We ran DFT-LDA on ordered PbS<sub>0.2</sub>Te<sub>0.8</sub> (110) (C2/m) (8.5 Å film) and found that its valence band maximum below the vacuum level is 4.85 eV. When the (100) surface of EuFCl (P4/nmm) (10.1 Å film) is calculated with DFT (PBEsol), the valence band maximum below the vacuum level is 2.03 eV. We ran mBEEF on the (11-20) surface of MgCd3STe3 (P3m1) (4.5 Å film) and found that its valence band maximum below the vacuum level is 6.06 eV. We ran r2SCAN+D3(BJ) on a sheet of BiSbSeTe<sub>2</sub> (R-3m) (2 layers) and found that its valence band maximum below the vacuum level is 5.18 eV. When a sheet of YTeBr (Pmmn) (2 layers) is calculated with mBEEF, the valence band maximum below the vacuum level is 6.00 eV. When a neutral Se vacancy (site 2 of 2) in a sheet of Zr3Se4Te2 (27-atom cell) is calculated with HSE06 hybrid DFT (remark: doubtful), the valence band maximum below the vacuum level is 4.84 eV. We ran N12 on ordered Ba<sub>0.5</sub>Ca<sub>0.5</sub>Te<sub>2</sub> (100) (P4/nbm) (10.3 Å film) and found that its valence band maximum below the vacuum level is 4.33 eV. We ran DFT-LDA on Ba<sub>2</sub>SrSn<sub>2</sub>Sb<sub>4</sub> (010) (C2/m) (10.7 Å film) and found that its valence band maximum below the vacuum level is 3.13 eV. When a sheet of SiTe is calculated with r2SCAN+D3(BJ)-ATM, the valence band maximum below the vacuum level is 4.62 eV. When ordered AlAs<sub>0.6</sub>Sb<sub>0.4</sub> (010) (Cm) (6.2 Å film) is calculated with MS2, the valence band maximum below the vacuum level is 5.42 eV. We ran HISS on a sheet of InGeS<sub>3</sub> (C2/m) (1 layer) and found that its valence band maximum below the vacuum level is 6.42 eV. We ran r2SCAN meta-GGA on a sheet of V<sub>2</sub>CdCl<sub>6</sub> (C2/m) (2 layers) (remark: not the ground state) and found that its valence band maximum below the vacuum level is 5.36 eV. We ran DFT (PBEsol) on Cs<sub>3</sub>H<sub>2</sub>F (100) (I4/mmm) (8.7 Å film) and found that its valence band maximum below the vacuum level is 2.83 eV. We ran HSE06 hybrid DFT on the (11-20) surface of Ga3AlP2Sb2 (R3m) (6.1 Å film) and found that its valence band maximum below the vacuum level is 5.38 eV. We ran r2SCAN+rVV10 on Ba<sub>2</sub>HfS<sub>2</sub>Se<sub>2</sub> (001) (I4/mmm) (16.2 Å film) and found that its valence band maximum below the vacuum level is 4.89 eV. When the (100) surface of AgCuAl2Se4 (I-42m) (8.4 Å film) is calculated with MS0, the valence band maximum below the vacuum level is 5.66 eV.